Mn at the Σ9 (221)[1-10] symmetric tilt grain boundary in fcc Cu, substituting for Cu, 2.61 solute atoms per nm² by LDA + Landauer transport (remark: the same calculation in r2SCAN missed its lab check on pure metals' clean boundaries; the functionals differ widely on the added resistance; what a magnetic solute adds depends strongly on the functional; may not be converged) -> spin-up resistance-area product 0.512 fΩ m², RA of the spin-down channel alone 0.816 fΩ m²